Computed values

HgP4 in P-3m1; HSE; computed band gap 0.7 eV
CdAl₄As₄S in R3m; HSE; computed band gap 2.3 eV
dolomite calcium magnesium dicarbonate; DD-r2SCANH; computed band gap 9.8 eV
Ag2BeSiS4 in I-4; DD-r2SCANH with spin-orbit coupling; computed band gap 3.9 eV